Computed values

- monoclinic HfO2 (space group P21/c), interstitial Hf, charge +1, spin 1/2, about C1 symmetry: HSE06 spin population summed over all Hf atoms 0.71 electrons, spin population summed over all O atoms 0.29 electrons